Simulation summary

## SrYPd4In2 [No. 187]
r²SCAN results
field gradient Vzz (In): 18.5 ×10²¹ V/m²
field gradient's asymmetry (In): 0.00
quadrupole coupling size (In): 345 MHz
highest NQR line (In): 57.5 MHz

## Sr3Pd2Zn4 [No. 12]
r²SCAN results
field gradient Vzz (Pd): 6.12 ×10²¹ V/m²
field gradient's asymmetry (Pd): 0.33
quadrupole coupling size (Pd): 97.7 MHz
highest NQR line (Pd): 28.7 MHz

## La3Sn4Bi [I4/mcm]
r²SCAN results
field gradient Vzz (Sn): 6.35 ×10²¹ V/m²
field gradient's asymmetry (Sn): 0.65
field gradient Vzz (Bi): -11.2 ×10²¹ V/m²
field gradient's asymmetry (Bi): 0.00
quadrupole coupling size (Bi): 114 MHz
highest NQR line (Bi): 19.0 MHz

## CsYMgSe3 [No. 63]
r2SCAN+rVV10 results
field gradient Vzz (Cs): 5.43 ×10²¹ V/m²
field gradient's asymmetry (Cs): 0.02
quadrupole coupling size (Cs): 0.451 MHz
highest NQR line (Cs): 0.097 MHz
field gradient Vzz (Y): 3.99 ×10²¹ V/m²
field gradient's asymmetry (Y): 0.44

## C16H22STi [No. 2]
r2SCAN+rVV10 results
field gradient Vzz (Ti): 5.11 ×10²¹ V/m²
field gradient's asymmetry (Ti): 0.72
quadrupole coupling size (Ti): 30.5 MHz
highest NQR line (Ti): 6.18 MHz
field gradient Vzz (S): 17.3 ×10²¹ V/m²
field gradient's asymmetry (S): 0.29

## TiTcBe4 [No. 216]
r²SCAN results
field gradient Vzz (Ti): 0.00 ×10²¹ V/m²
field gradient Vzz (Tc): 0.00 ×10²¹ V/m²
field gradient Vzz (Be): 0.27 ×10²¹ V/m²
field gradient's asymmetry (Be): 0.00
quadrupole coupling size (Be): 0.341 MHz
highest NQR line (Be): 0.171 MHz

## CsRbK2V2O7 [No. 12]
r²SCAN results
field gradient Vzz (Cs): 5.49 ×10²¹ V/m²
field gradient's asymmetry (Cs): 0.67
quadrupole coupling size (Cs): 0.455 MHz
highest NQR line (Cs): 0.093 MHz
field gradient Vzz (Rb): 6.63 ×10²¹ V/m²
field gradient's asymmetry (Rb): 0.29

## Ba3Pd3Al [No. 63]
r²SCAN results
field gradient Vzz (Al): 2.78 ×10²¹ V/m²
field gradient's asymmetry (Al): 0.33
quadrupole coupling size (Al): 9.85 MHz
highest NQR line (Al): 2.89 MHz

## Ti6PtSb [Pm-3]
r²SCAN results
field gradient Vzz (Ti): -4.01 ×10²¹ V/m²
field gradient's asymmetry (Ti): 0.20
quadrupole coupling size (Ti): 23.9 MHz
highest NQR line (Ti): 5.11 MHz
field gradient Vzz (Sb): 0.20 ×10²¹ V/m²
field gradient's asymmetry (Sb): 0.65

## CsCrUO6 [No. 14]
r2SCAN+U results
field gradient Vzz (Cs): -5.93 ×10²¹ V/m²
field gradient's asymmetry (Cs): 0.54
quadrupole coupling size (Cs): 0.492 MHz
highest NQR line (Cs): 0.102 MHz
field gradient Vzz (Cr): 10.6 ×10²¹ V/m²
field gradient's asymmetry (Cr): 0.08

## Hf4NbZn3 [No. 123]
r²SCAN results
field gradient Vzz (Nb): 8.03 ×10²¹ V/m²
field gradient's asymmetry (Nb): 0.00
quadrupole coupling size (Nb): 62.1 MHz
highest NQR line (Nb): 10.4 MHz

## Rh3Pd2B2 [No. 12]
r²SCAN results
field gradient Vzz (Pd): 1.89 ×10²¹ V/m²
field gradient's asymmetry (Pd): 0.70
quadrupole coupling size (Pd): 30.1 MHz
highest NQR line (Pd): 8.37 MHz
field gradient Vzz (B): 0.49 ×10²¹ V/m²
field gradient's asymmetry (B): 0.61

## KEr2Cu3Se5 [No. 63]
r²SCAN results
field gradient Vzz (K): 0.99 ×10²¹ V/m²
field gradient's asymmetry (K): 0.72
quadrupole coupling size (K): 1.45 MHz
highest NQR line (K): 0.784 MHz

## AlTiTaO6 [No. 163]
r²SCAN results
field gradient Vzz (O): -3.49 ×10²¹ V/m²
field gradient's asymmetry (O): 0.79
quadrupole coupling size (O): 2.16 MHz
highest NQR line (O): 0.592 MHz

## ZnBeS2 [No. 160]
r²SCAN results
field gradient Vzz (Zn): -0.27 ×10²¹ V/m²
field gradient's asymmetry (Zn): 0.00
quadrupole coupling size (Zn): 0.799 MHz
highest NQR line (Zn): 0.240 MHz
field gradient Vzz (Be): -0.085 ×10²¹ V/m²
field gradient's asymmetry (Be): 0.00

## VFe3Al2 [No. 65]
r²SCAN results
field gradient Vzz (V): -1.17 ×10²¹ V/m²
field gradient's asymmetry (V): 0.15
quadrupole coupling size (V): 1.48 MHz
highest NQR line (V): 0.316 MHz